Simulation summary

HSE06 gives monoclinic Nb6Ta2Ti (space group C2/m) a density of states within about 0.2 eV of the Fermi level of 1.138 states/eV per atom.
SOGGA gives CoNi2Sn4 (space group R-3m) a density of states within about 0.4 eV of the Fermi level of 0.571 states/eV per atom.
mBEEF gives rhombohedral Bi2CsK2LiRb2 (space group R-3m) a hole mass (harmonic mean over directions) of 0.960 m_e and an energy of mixing from Rb3K2LiBi2 and Cs3K2LiBi2 in the R-3m structure of -1.782 meV/atom.
PBEsol+DMFT predicts that Pt substituting for V in Ni3V2O8 (space group Cmce) (1 in 4) has a largest lasting moment of a d shell in the paramagnet of 1.787 μB and a largest instantaneous moment of a d shell of 1.856 μB.